DFT results

compound  space group  system  method  remark  result
Lu₂Pt intermetallic  No. 62  (010) slab, 9.2 Å thick film  HSE06  -  near-Fermi-level density of states (DOS, window half-width ≈ 0.2 eV) 0.663 states/eV per atom
LaYCu₂O₄ (lanthanum yttrium copper oxide)  No. 164  (112̄0) slab, 5.5 Å thick film  vdW-DF3-opt2  -  computed direct gap Eg,dir 1.490 eV
ZrTiTa2Si8  Pmm2  Hf substituting for Ta (site 2 of 2), 1 in 8  PET-MAD-S 1.6 (machine-learned potential)  -  energy of substitution -0.65 eV
Rb2RuI6  Fm-3m  (111) surface, 12.7 Å film  r2SCAN  -  magnetization M 0.22 μB/atom
MnPd₄Ni₄ intermetallic  No. 139  -  MACE-MPA-0 (machine-learned potential)  -  cell volume per atom 13.3 Å3/atom
Sc₂Se (scandium selenide)  No. 194  Zr substituting for Sc (ZrSc), sublattice concentration 1/16  PBEsol  -  near-Fermi-level density of states (DOS, window half-width ≈ 0.4 eV) 1.242 states/eV per atom
Sr₃BiO₆ (strontium bismuth oxide)  No. 148  neutral Sr antisite on the Bi site (SrBi) (site 2 of 2), 40-atom host supercell, chemical potentials taken from the elemental phases  LDA  doubtful: it includes the strain energy of another functional's geometry  E_form 1.46 eV
Zr2RhPt3Si4  P-4m2  neutral Si vacancy (site 1 of 3), 40-atom cell  HSE06  -  near-Fermi-level density of states (DOS, window half-width ≈ 0.4 eV) 0.246 states/eV per atom
BaH₂O₄Sn₂  No. 11  Pb substituting for Ba (PbBa), sublattice concentration 1/4  PBEsol  -  computed widest DOS gap near the Fermi level EF 1.826 eV; computed energy gap between occupied and unoccupied states 1.826 eV
Nb3Ni5Sb5  C2  Mn substituting for Nb (site 1 of 2), 1 in 6  BLYP  doubtful: it includes the strain energy of another functional's geometry  energy of substitution 1.45 eV
CsGaBr₄ (cesium gallium bromide)  No. 62  (100) slab, 6.1 Å thick film  HSE06  -  E_vac − E_CBM 2.60 eV
Ba3Pd2Cu2  C2/m  (010) surface, 10.9 Å film  HISS  -  workfunction 2.56 eV
Ti₃Pt₅ intermetallic  No. 123  (110) slab, 7.0 Å thick film  PBEsol  -  surface energy σ 1.66 J m⁻²
SnGe₉ (tin germanide)  No. 119  neutral vacancy on the Ge sublattice (VGe) (site 1 of 5), 30-atom simulation cell  r2SCAN-L  -  near-Fermi-level density of states (DOS, window half-width ≈ 0.4 eV) 0.210 states/eV per atom
Ti₂CuH₂ (titanium copper hydride)  No. 139  (100) slab, 7.8 Å thick film  PBEsol  -  near-Fermi-level density of states (DOS, window half-width ≈ 0.2 eV) 0.691 states/eV per atom
CaSn2Te3  Immm  (001) surface, 13.4 Å film  LDA  doubtful: it includes the strain energy of another functional's geometry  surface energy σ 0.53 J m⁻²